Computed values

r2SCAN+rVV10 gives CsGaSe2O8 (space group R-3) a bulk elastic modulus of 32 GPa.
r2SCAN predicts that Ta2LaNaO7 (space group P4122) has a ρ_calc of 7.21 g/cc, an energy relative to competing phases of 25 meV per atom and a cohesive energy of 6.92 eV atom⁻¹.
r2SCAN predicts that ZnBe2S3 (space group P61) has a total magnetic moment per atom of 0.00 μ_B/atom.
r2SCAN gives GeV2O6H2 (space group Pnma) a ρ_calc of 4.53 g/cc, an energy relative to competing phases of 12 meV per atom and a cohesive energy of 5.17 eV atom⁻¹.
r2SCAN gives BaLaY4O8 (space group Pmn21) a bulk elastic modulus of 128 GPa.
r2SCAN gives Au4Ti5 (space group I4/mmm) a ρ_calc of 11.13 g/cc, a cohesive energy of 4.54 eV atom⁻¹ and a density of states at the Fermi energy of 0.49 per eV per atom.
r2SCAN+rVV10 gives Ta3AsS6 (space group P6322) a cell volume per atom of 18.6 Å³ per atom.
r2SCAN+rVV10, without spin-orbit coupling, averaged at 300 K, over all directions gives Be2CdMg2Te5 (space group Cc) an avg. mh* of 0.84 mₑ.
r2SCAN predicts that Sr4Sm4Ga3AlO16 (space group P1) has an energy separation between the CBM and the opposite-spin conduction band edge of 0.00 eV, a splitting between the lowest and next conduction bands at the conduction band minimum of 0.64 eV, a closest approach in energy of the top valence band to the next lower band around the VBM of 0.01 eV, an effective hole mass mh* along the direction of smallest mass of 3.29 mₑ, a largest principal effective mass of holes of 10.18 mₑ and a splitting between the spin-up and spin-down valence band maxima of 0.00 eV.
r2SCANh predicts that NbTa11GaBi3O36 (space group P1) has a ρ_calc of 8.68 g/cc and an energy relative to competing phases of 64 meV per atom.
DD-r2SCANH gives DyAuS2 (space group R-3m) (remark: 4f levels left out) a calculated bandgap of 3.24 eV.
r2SCAN gives BaCu2As2 (space group I4/mmm) a total magnetic moment per atom of 0.00 μ_B/atom.
HSE06 predicts that ZnSO4 (space group I-4) has an E_form of -1.53 eV atom⁻¹. Experimentally, ZnSO4 (Pnma) has a formation enthalpy of -978.55 kJ/mol (298 K).
HSEsol predicts that Mg15AlGe16CSb31 (space group P1) has a cell volume per atom of 29.6 Å³ per atom.
r2SCAN+rVV10 gives a (0 1 0)-oriented Bi17GdTe17Se18S surface (space group P1) a specific surface energy of 0.36 J m-2.
r2SCAN+U+rVV10 predicts that Cr2Fe2O9 (space group C2/c) has a calculated Eg (direct) of 2.01 eV.